First-principles data

## ScCa3Te4 (No. 65)
r2SCAN+rVV10 results
remark: metallic, and in good metals electrons carry most of the heat
bulk-to-shear modulus ratio: 1.51
speed of sound (longitudinal): 4.30 km/s
transverse sound velocity: 2.55 km/s
mean sound velocity vm: 2.83 km/s
Debye temperature: 271 K
κ_min: 0.54 W m⁻¹ K⁻¹

## Ni2Hf3Ge3 (No. 63)
r²SCAN results
cell volume per atom: 16 Å³/atom

## Cr3Mn2NaS8 (No. 160)
r²SCAN results
minimum manganese–sulfur bond distance d_min: 2.34 angstrom
minimum chromium–sulfur bond distance d_min: 2.37 angstrom
minimum sodium–sulfur bond distance d_min: 2.50 angstrom

## CrIn2YS6 (No. 146)
r²SCAN results
principal EFG component Vzz at the Y site: 0.63 ×10²¹ V/m²
(Vxx − Vyy)/Vzz at the Y site: 0.03
principal EFG component Vzz at the Cr site: 0.032 ×10²¹ V/m²
(Vxx − Vyy)/Vzz at the Cr site: 0.66
magnitude of e²qQ/h at the Cr site: 0.118 MHz
highest-frequency Cr NQR line: 0.063 MHz